Computed values

- model 2 of an O vacancy with added 2 F near the a-SiO₂/a-InGaZnO₄ interface, at a depth of 0.4 Å in amorphous SiO₂ from interface 1: r2SCAN (remark: one site in one model; includes a wider rearrangement of the stack; not checked against measurements) total energy gain from adding 2 free F atoms, charge state 0 throughout 9.91 eV, E_b relative to 2 free F atoms (positive if bound), E_F at the VBM of a-InGaZnO₄ 8.43 eV, −ΔE for the capture of 2 free F atoms, E_F at midgap of a-InGaZnO₄ 9.91 eV, E_b relative to 2 free F atoms (positive if bound), E_F at the CBM of a-InGaZnO₄ 9.91 eV